DFT results

Within rev-vdW-DF2, ordered ZnSe0.5S0.5 [P-4m2] is found to have a bulk modulus B of 65 GPa. LaIr2 [Fd-3m] (+2.4% uniaxial strain along [110]) was studied in PBE, where its calculated band-gap energy equals 0.00 eV. In experiments on unstrained LaIr2 (Fd-3m), the band gap is 0 eV (a metal, no gap). Within PBE, Pb3Zn3S2Se4 [P4mm] is found to have an E_f of -0.39 eV atom⁻¹. Ag2Ni3Sn2 [Cm] (-4.5% biaxial strain in the (010) plane, other dimensions held) was studied in LAK, where its density of states within about 0.2 eV of the Fermi energy equals 0.514 states/eV per atom. Within r2SCAN, Cu2SnS3 [Cc] (+2% biaxial strain in the (001) plane) is found to have a strain energy of 6.888 meV per atom and a half-trace of the in-plane stress tensor (compression negative) of 2.705 GPa. NaNiO2 [Cmcm] (spins ferromagnetic) was studied in PBE+U, where its net magnetic moment μ equals 0.25 Bohr magnetons per atom. Within PBEsol, anatase TiO2 [I41/amd] (-3% biaxial strain in the (110) plane) (remark: doubtful) is found to have a directionally averaged hole effective mass (harmonic mean) of 1.357 mₑ. In the lab, unstrained TiO2 (anatase, I41/amd) shows a hole mass of 0.8 m_e. NbAs [I4_1md] (-2% biaxial strain in the (001) plane) was studied in PBEsol, where its minimum optical phonon frequency ω_min at the Γ point (imaginary modes negative) equals 150.7 cm-1.